At the DFT (r2SCAN) level, CrAl3Ga (#166) shows a crystallographic density Dx of 3.747 g/cc, a mean nearest-neighbour distance of 2.440 angstrom, a unit-cell edge length a of 8.005 angstrom, a lattice parameter c of 4.855 angstrom, an average bond length from Ga to its 2 closest atoms of 2.428 angstrom and an average bond length from Al to its 2 closest atoms of 2.448 angstrom.
According to MACE-MPA-0 (machine-learned potential), LiCdInSe3 (#8) (-1.2% biaxial strain in the (001) plane) has a ΔE vs. the undeformed cell of 1.289 meV atom⁻¹ and a half-trace of the in-plane stress tensor (compression negative) of -0.619 GPa.